Calculated properties

At the ωB97X-D3(BJ) level, gaseous HfCp(NH2)3⁺ (doublet, cation of: triamido(cyclopentadienyl)hafnium) shows a length of the shortest bond between central Hf and ligand C of 2.474 Å, a largest Hf–C separation between centre and ligand of 2.484 Å, a length of the shortest bond between central Hf and ligand N of 2.012 Å, a largest Hf–N separation between centre and ligand of 2.118 Å, an angle between the Hf–Cp centroid vector and the Hf–N bond of 118 ° and a minimum bond angle θ(N–Hf–N) of 77 °. According to PBE0-D3(BJ), gaseous Hf(MeCp)(OiPr)3 has a min. d(Hf-C) (central atom–ligand) of 2.507 Å, a r_max(Hf–C), central atom to ligand of 2.542 Å, a d_Hf-O (central atom-ligand bond) of 1.923 Å, an IAO net atomic charge on the central hafnium atom of 1.47 e and a net atomic charge of the central hafnium atom by Bader partitioning of 2.56 e.